Computed values

At the rev-vdW-DF2 level, SiH3SiHSiH3 adsorbed on Ru/Si-terminated CsCl-type RuSi(110) precovered with 6.2 CO per nm² (cell cross-section 0.97 nm^2) (remark: an adsorbed state may be short-lived) shows a closest Si(ads)–Ru(surf) contact of 2.44 Å, a closest H(ads)–Ru(surf) contact of 1.82 Å, a d_max(Si-H) within the adsorbate of 1.65 Å and a longest intra-adsorbate Si-Si bond length of 2.37 Å.